First-principles data

When an Ag substitutional on Mo in MoTa3W2 (space group Cmmm, No. 65) (Ag doping level: 16.7%) is calculated with OFR2, the density of states within about 0.4 eV of the Fermi energy is 0.696 states/eV per atom.
When the (001) face of Ag8In (space group I4/mmm, No. 139) (d_slab = 4.1 Å) is calculated with r2SCAN (remark: doubtful), the density of states within about 0.2 eV of the Fermi energy is 0.361 states/eV per atom.
When Ca6O8Ru (space group Fm-3m, No. 225) is calculated with r2SCAN, the density of states within about 0.4 eV of the Fermi energy is 0.263 states/eV per atom, the spin polarization around the Fermi energy is -100 % and the largest on-site spin moment is 1.319 μ_B.
When the (100) surface of YInSe3 (space group P21/m) (20.9 Å film) is calculated with MACE-MPA-0 (machine-learned potential), the surface energy is 0.17 J m⁻².
When the (010) face of CdMgSe3Zn (space group Imm2, No. 44) (d_slab = 6.2 Å) is calculated with PBEsol, the surface energy is 0.44 J m⁻².
We ran r2SCAN on a neutral Y antisite on the Mg site (site 1 of 3) in CaMg5Y4 (space group P4/mmm, No. 123) (supercell size: 40 atoms) and found that its average nearest-neighbor outward relaxation at the defect site is 0.104 Å and its largest displacement of a host atom is 0.125 Å.
We ran HSE06 on PtTi5Zn2 (space group I4/mmm, No. 139) and found that its density of states within about 0.2 eV of the Fermi energy is 0.867 states/eV per atom.
When Sc11Ti2Cu13O26 (space group P-1) (close pair) is calculated with HSE06 (remark: doubtful: it includes the strain energy of another functional's geometry), the E_int of the pair (< 0 for attraction) is -0.083 eV.
We ran HSE06 on a neutral Al antisite on the Sn site in AlPt9Sn2 (space group P4/mmm, No. 123) (supercell size: 24 atoms) and found that its density of states within about 0.4 eV of the Fermi energy is 0.395 states/eV per atom.
We ran r²SCAN+rVV10 on FeSbV (space group P6_3/mmc, No. 194) and found that its density of states within about 0.2 eV of the Fermi energy is 1.206 states/eV per atom, its spin polarization around the Fermi energy is 11.02 % and its largest on-site spin moment is 2.148 μ_B.
When an Al substitutional on Si in CLaSi2V2 (space group P4/mmm, No. 123) (substituted fraction x = 1/8) is calculated with r2SCAN, the density of states within about 0.4 eV of the Fermi energy is 0.596 states/eV per atom.
When neutral interstitial B in AgCrPd14 (space group P4/mmm, No. 123) (32-atom cell, chemical potentials of the pure elements) is calculated with HSE06 (remark: doubtful: it includes the strain energy of another functional's geometry), the defect formation enthalpy ΔHf is -1.10 eV.
We ran PBEsol on a neutral Cu vacancy in YCu4Zn2 (space group I4/mmm) (28-atom cell) and found that its density of states within about 0.4 eV of the Fermi energy is 0.426 states/eV per atom.
We ran HSE06 on Ni11AgZnSb3 (space group P4mm) and found that its density of states within about 0.4 eV of the Fermi energy is 0.416 states/eV per atom.
When a neutral Mo-on-Pt antisite (site 5 of 5) in MoCoPt14 (space group P4/mmm) (32-atom cell) is calculated with r2SCAN, the density of states within about 0.4 eV of the Fermi energy is 0.932 states/eV per atom, the spin polarization around the Fermi energy is -3.27 %, the total spin magnetic moment of the cell is 6.872 μ_B and the largest on-site spin moment is 2.347 μ_B.
When a neutral Te antisite on the S site (site 1 of 4) in a sheet of S4Sb6Te5 (supercell size: 30 atoms) is calculated with HSE12 (remark: doubtful), the VBM depth below vacuum is 5.31 eV.
We ran PBEsol on cubic antiperovskite OSnSr3 and found that its E_form is -1.57 eV per atom.
We ran PBEsol on the (11-20) face of AlN2W (space group P3m1, No. 156) (d_slab = 4.5 Å) and found that its VBM depth below vacuum is 3.67 eV.
We ran r2SCAN on Au substituting for Mg in CsRbMg2Bi2 (space group P4mm) (1 in 8) and found that its ΔE_sub is 1.38 eV.
When the (100) face of HfPd2Pt (space group I4/mmm, No. 139) (d_slab = 4.0 Å) is calculated with HSE12s, the workfunction is 4.39 eV.
When an Ag substitutional on Rh in HfIrRhSc (space group F-43m, No. 216) (substituted fraction x = 1/8) is calculated with SOGGA (remark: doubtful: it includes the strain energy of another functional's geometry), the ΔE_sub is 1.55 eV.
When the (100) face of Al2Au2Sr (space group I4/mmm, No. 139) (d_slab = 4.3 Å) is calculated with rev-vdW-DF2, the workfunction is 3.75 eV.
When N substituting for C (site 4 of 4) in Hf5Ta2C7 (space group C2/m) (1 in 21) is calculated with BEEF-vdW, the density of states within about 0.4 eV of the Fermi energy is 0.228 states/eV per atom.
We ran BLYP on AgCo4Ta (space group F-43m, No. 216) and found that its density of states within about 0.4 eV of the Fermi energy is 1.275 states/eV per atom, its spin polarization around the Fermi energy is -45.25 % and its largest on-site spin moment is 0.753 μ_B.
When the (11-20) face of Co2IrNi (space group P-6m2, No. 187) (d_slab = 3.9 Å) is calculated with r²SCAN+rVV10, the workfunction is 4.65 eV.
We ran PBEsol on a neutral Sn vacancy in a sheet of TiSnS3Se (36-atom cell, from the pure elements) and found that its defect formation enthalpy ΔHf is 2.29 eV.
When a neutral Rh vacancy (next to 2 Cr and 10 Rh) in CrRh8 (space group I4/mmm, No. 139) (supercell size: 27 atoms) is calculated with r2SCAN, the density of states within about 0.4 eV of the Fermi energy is 1.144 states/eV per atom.
We ran PBEsol on a Cr substitutional on P in Ag3PSe4 (space group Pmn2_1, No. 31) (substituted fraction x = 1/4) and found that its total spin magnetic moment of the cell is 1 μ_B and its largest on-site spin moment is 1.360 μ_B.
We ran PET-OMat-S (machine-learned potential) on a neutral Al-on-Mn antisite in TaVMn2Ir2Al2 (space group P-4m2) (32-atom cell, from the pure elements) and found that its defect formation enthalpy ΔHf is 1.03 eV.
We ran HSE06 on neutral interstitial Ar in P2Ru2Sc (space group I4/mmm, No. 139) (supercell size: 25 atoms) and found that its density of states within about 0.4 eV of the Fermi energy is 0.231 states/eV per atom.
We ran r2SCAN on a neutral Si vacancy (site 1 of 5) in ordered Sn1.5Si2.5Ge3C (space group P1, No. 1) (supercell size: 32 atoms) and found that its average nearest-neighbor outward relaxation at the defect site is 0.131 Å and its largest displacement of a host atom is 0.665 Å.
When a neutral Mo antisite on the Hf site in HfMoSb (space group I4/mmm, No. 139) (supercell size: 30 atoms) is calculated with HSE12, the density of states within about 0.4 eV of the Fermi energy is 0.268 states/eV per atom.